First-principles data

According to rev-vdW-DF2, a parallel-oriented BN bilayer during a lateral shift of its top layer from Ab Bc to Ab Ca stacking (anion positions in capital letters, lowest atomic plane first) (remark: not checked against measurements; this method probably binds layers somewhat too strongly) has a binding energy between the layers of 20.06 meV/Å^2, a barrier height along the sliding path of 4.18 meV per unit cell and a barrier height per unit area along the sliding path of 0.766 meV/Å^2.
According to LAK ΔSCF on r2SCAN geometries, the metal atom (of those within 4 Å) whose 1s level changes most at interstitial H (charge +1) in amorphous In-Zn oxide (In:Zn = 1:1) (remark: not checked against measurements; a learned potential made the glass; some sites aren't minima in HSE06; some sites include a lasting rearrangement of the glass) has a Zn 2p binding energy shift scatter (1σ, 14 sites where the selected atom is Zn) of 0.31 eV.
According to HSE06 on r2SCAN+rVV10 geometries, wurtzite AlN with Mg on 25% of the cation sites and Ta on 12.5% of the cation sites ((0001) film at -3% biaxial strain, one quasi-random Al30Mg12Ta6N48 cell, lowest unconstrained path found for polarization reversal in 48 formula units) has a theoretical energy gap (at the transition state) of 2.16 eV.
According to ωB97M-V//r2SCAN+rVV10, the reaction O-H* + SiH2(NEt2)2 → O-SiH2(NEt2)* + HNEt2 (first ligand exchange) on chlorinated α-Al₂O₃ (0001) surface with 5.1 terminal Cl and 5.1 bridging OH groups per square nanometre (A = 1.37 nm² per surface cell) (remark: not checked against measurements) has an adsorption energy before reaction, E(adsorbed) − E(separated) of -0.61 eV, an overall reaction energy, from separated reactants to separated products of 0.37 eV, an overall reaction energy at the best site found, separated reactants to separated products of -0.40 eV, an E_rxn with the gaseous product still adsorbed, relative to the separated reactants of -0.04 eV and an energy needed to release the adsorbed product into the gas phase of 0.41 eV.
At the r2SCAN on r2SCAN+rVV10 geometries level, γ-InSe (R3m) doped with Sn on 3.12% of the In sites (5.3×10²⁰ cm⁻³) (bulk layered crystal, periodic array of neutral dopants, site beside 3 Se and 1 In (in its layer's upper half, along z), at the undoped r2SCAN+rVV10 lattice, site symmetry m, no spin-orbit coupling) (remark: not checked against measurements; another form is close in energy, and other methods may prefer it; its carriers are neither clearly free nor bound; the conduction band edge is ill-defined) shows an energy change from undoped to doped crystal for the lowest majority-spin sublevel of the conduction band minimum of -0.303 eV, a spectral weight of the lowest CBM-derived majority-spin level of 54 %, a doping-induced shift of the second-lowest sublevel of the split conduction band edge (majority spin) of 0.207 eV and a majority-spin spectral weight of the second-lowest level of the split bottom of the conduction band of 43 %.
At the PBEsol ΔSCF on r2SCAN+rVV10 geometries level, an S atom (bonded to H and C, and to Si of the surface) of intact adsorbed EtSH on clean Si(111) 2×2, adatom/rest-atom reconstructed (coverage 0.65 × 10¹⁴ cm⁻²) (remark: its lab check passed, but had no case like this; the real surface's full reconstruction is left out; at best metastable, as a reacted form is lower; less sure, as electrons probably drifted into a level that the hole pulls down) shows a S 2p3/2 binding energy (referenced to the vacuum level of the adsorbate-free surface, calibrated to one measured line) of 169.36 eV.
According to RPBE//rev-vdW-DF2, the reaction HCOOH* → CHOH* + O* on Mo(321) precovered with 2.4 (Cp) per nm² (1.67 nm² cell) (remark: the layer has a lower arrangement that the search missed; any barrier to entering the layer is left out) has an ETS relative to the gas-phase reactant of -0.19 eV.
At the r2SCAN+rVV10 level, the reaction O(surface) + 2 HBr(g) → 2 Br(surface) + H2O(g) on rearranged bare monoclinic ZrO₂(001) after replacement of 2.8 O/nm² with 2 Br each (surface area of 1.07 nm² per cell) (remark: not checked against measurements; a rebuilt layer, which a real surface needn't reach) shows a mean energy of reaction for building up this coverage from zero of -1.97 eV and an average reaction energy from 0.9 per nm² to this coverage of -1.40 eV.
At the PBEsol ΔSCF on r2SCAN+rVV10 geometries level, a Cl atom (bonded to Zn of the surface; accepting an H bond from O) of reacted SiHCl3 (split into Cl2HSi (on O) and Cl (on Zn)) on hydroxyl-covered wurtzite-type ZnO(0001) bearing 5.6 bridge-bonded OH groups per square nanometer (coverage 0.92 × 10¹⁴ cm⁻²) (remark: not checked against measurements; the slab has an unscreened polarization field; other products may be lower) shows a Cl 2p3/2 binding energy minus that of Cl bonded to Si in gaseous SiHCl₃ of -5.27 eV.
At the r2SCAN level, Co migration by the interstitial mechanism in cubic Y2O3 in Ia-3 (path: the lowest for long-range travel, charge +1) (remark: the supercell may bias an open shell's anisotropy; not checked against measurements) shows a lowest principal value of the elastic dipole difference, saddle point minus orientation-averaged ground state (positive = expansive) of -4.6 eV, an intermediate principal component of the activation elastic dipole, saddle point minus orientation-averaged ground state (positive if it expands the crystal) of 5.3 eV and a largest principal value of the saddle-point elastic dipole tensor relative to the orientationally averaged ground-state dipole tensor (positive for lattice expansion) of 6.8 eV.
According to r2SCAN+rVV10, the etch step (*O)2SiF2 + ClF3(g) → (*O)SiF3 + *OClF2 (ClF3 breaking the Si-O back bond; once the site has reacted with 1 HF) on F-terminated α-cristobalite SiO₂(101) (4.9 F nm⁻²) (simulation cell of 1.63 nm²) (remark: not checked against measurements) has a ΔE_rxn (separated reactants → product, best site found) of -0.81 eV.
According to r2SCAN, an In atom (with a share of the trapped electrons; neighbours O at 2.17, 2.20, 2.23 and 2.37 Å; nearest metal In at 2.81 Å; 2.63 Å from the defect) at interstitial H (charge -1; as a hydroxyl; nearest metals In at 2.6 Å, In at 2.6 Å, In at 2.7 Å, Ga at 3.1 Å and In at 3.1 Å) in amorphous In-Ga-Zn oxide (In:Ga:Zn = 4:1:1) (remark: such values missed their lab check, which had only other elements; a learned potential made the glass; metals trap two of the electrons, and in HSE06 such forms are almost never as stable as charge +1; includes a lasting rearrangement of the glass) has a ¹¹⁵In C_Q of -266 MHz and an electric-field-gradient (EFG) asymmetry η of 0.73.
At the RPBE on r2SCAN geometries level, interstitial In in Ta4N3 in I4/mmm (vacancy-ordered rock-salt structure) (remark: not checked against measurements) shows a solution energy of In relative to bulk In of 8.66 eV.
According to r2SCAN+rVV10, a single Co adatom at a B step (with a triangular microfacet) of Ir(111) has a ΔE(terrace → step foot) of -0.817 eV.
According to PBEsol on HSE06 geometries, a Tc substitutional on Hf in monoclinic HfO₂ (charge -2, spin 1/2, about C1 symmetry, nucleus: O with 3 Hf at 2.08 to 2.23 Å and 1 Tc at 2.27 Å, 2.27 Å from the atom with the most spin) has a Fermi contact hyperfine coupling a_iso of ¹⁷O of -8.32 MHz, a ¹⁷O anisotropic HFCC A_aniso (A∥ = A_iso + 2A_aniso) of -2.71 MHz, an e²qQ/h for ¹⁷O of -1.84 MHz and a local spin population from Voronoi analysis of 0.014 electrons.
According to ωB97M-V/C-PCM//B3LYP-D4 with no outer waters and a literature proton hydration energy, the acid dissociation [As(C₄H₄O₆)(OH)] ⇌ [As(C₄H₃O₆)(OH)]⁻ + H⁺ in water (ligand, in any protonation state: L-tartrate) (remark: the same calculation in ωB97M-V/SMD missed its lab check) has a −log₁₀ Ka (T = 25 °C) of 1.9.
According to transition-state theory with Eckart tunneling on CCSD(T)//ωB97X-D3(BJ), the gas-phase ligand exchange Ti(CH3)Cl3 + SiCl4 → TiCl4 + SiCl3CH3 (remark: not checked against measurements; its basis overbinds saddles with such heavy atoms, so the barrier is probably too low) has a log₁₀[k∞(100 °C)/(cm³ molec⁻¹ s⁻¹)] of -37.0, a log₁₀[k∞(200 °C)/(cm³ molec⁻¹ s⁻¹)] of -32.6, a log₁₀[k∞(300 °C)/(cm³ molec⁻¹ s⁻¹)] of -29.7 and a log₁₀[k∞(400 °C)/(cm³ molec⁻¹ s⁻¹)] of -27.6.
At the RPBE//rev-vdW-DF2 level, AlH(CH₃)₂ adsorbed on the CH₃-precovered (6.6 nm⁻²), Al/Co-terminated CoAl(110) surface (in-plane cell area 0.91 nm²) (remark: a rough estimate, and no saddle) shows a ΔE_pen of the molecule through the layer, relative to the free gas-phase molecule of 0.84 eV.
At the RPBE level, an ordered alloy with Cr substituting for 1 of 16 W atoms in W in Im-3m, no. 229 (W₁₅Cr (Pm-3m), neutral cell, [100] uniaxial tension with lateral and shear stresses relaxed) shows a tensile stress (true) at 1% extension of 3.72 GPa, a tensile stress (true) at 2.5% extension of 8.86 GPa, a tensile stress (true) at 5% extension of 16.3 GPa, a tensile stress (true) at 7.5% extension of 22.2 GPa, a tensile stress (true) at 10% extension of 25.7 GPa and a tensile stress (true) at 12.5% extension of 26.7 GPa.
According to HSE06 on r2SCAN+rVV10 geometries, wurtzite AlN with 16.7% Zn and 16.7% Ti on the cation sublattice ((0001) film, εxx = εyy = -2%, single SQS cell (Al₃₂Zn₈Ti₈N₄₈), lowest unconstrained switching pathway found, 48 f.u. switched) has a theoretical energy gap (at the transition state) of 2.46 eV.
According to RPBE on rescaled r2SCAN geometries, a freestanding NW (wire axis ∥ [001], D = 0.78 nm) of Si₂Ti in Cmcm, no. 63 (12 atoms/cell, cell formula Ti₄Si₈) has a maximum atomic magnetic moment of 0.86 Bohr magnetons, a minimum local magnetic moment (negative if antiparallel to the largest) of -0.05 Bohr magnetons and a summed site magnetic moments Σm_i per 12-atom cell of 1.19 Bohr magnetons.
According to r2SCAN, an O vacancy decorated with 2 H atoms in the interfacial region of SiO₂ on the polar faces of Al₀.₂₅Ga₀.₇₅N (interface 1, a-SiO₂ on the metal face of Al₀.₂₅Ga₀.₇₅N(0001), 1.0 Å into the SiO₂) (remark: one site in one model; the same calculation in HSE06 missed its lab check) has a +2/0 trap level above the Al₀.₂₅Ga₀.₇₅N valence band edge of 1.46 eV.
According to DD-RSH-CAM, an In substitutional on Cd in ordered Mg₀.₇₅Cd₀.₂₅Te in P-43m, no. 215 (chemically ordered alloy) (remark: this method missed its lab check) has an upper limit of the stable charge-state range of 1 e and a lower end of the stable charge-state range of -1 e.
At the r2SCAN+rVV10//rev-vdW-DF2 level, CH₃OH on the cymene-covered Ru(10-15) surface (0.6 cymene nm⁻²) (1.69 nm² cell, cymene: p-cymene) (remark: the same calculation in rev-vdW-DF2 missed its lab check on clean surfaces; the search may have missed a lower arrangement of the layer; the clean surface's cell may differ in width) shows an adsorption energy penalty vs. the clean surface (positive = weaker binding) of 0.12 eV.